{"formula": "NiCuSnBi", "sg": "Pmm2, no. 25", "xc": "PET-OMat-S (machine-learned potential)", "bulk modulus [GPa]": 80}
{"formula": "Ti3Nb2Al3", "sg": "P63/mcm", "case": "+0.75% biaxial strain in the (10-10) plane", "xc": "PBEsol", "theoretical energy gap [eV]": 0.00}
{"formula": "TiTa", "sg": "Cmmm", "xc": "PBEsol", "D(E) averaged from about 0.2 eV below to about 0.2 eV above E_F [states/eV per atom]": 1.739, "average band velocity magnitude at E_F [10⁵ m/s]": 3.610, "ΔE relative to P-3m1 [meV atom⁻¹]": -100.2}
{"formula": "HfWO5", "sg": "I4mm", "case": "at 9 GPa", "xc": "PBEsol", "remark": "doubtful", "hole effective mass (harmonic mean over directions) [m0]": 1.531}
{"formula": "MgAg", "sg": "R-3m, no. 166", "case": "-1.5% biaxial strain in the (0001) plane", "xc": "PBEsol+SOC", "theoretical energy gap [eV]": 0.00, "expt.": "unstrained MgAg (Pm-3m): band gap 0 eV (metallic, no gap)"}
{"formula": "MgZnAsCl", "case": "sheet, +1% biaxial strain in its plane", "xc": "PBE", "remark": "doubtful", "VBM depth below vacuum [eV]": 4.78}
{"formula": "NbWS4", "sg": "P-6m2, no. 187", "xc": "rVV10", "D(E) averaged from about 0.2 eV below to about 0.2 eV above E_F [states/eV per atom]": 0.460}
{"formula": "MoO3", "case": "sheet, +0.75% biaxial strain in its plane", "xc": "LDA", "VBM depth below vacuum [eV]": 8.80}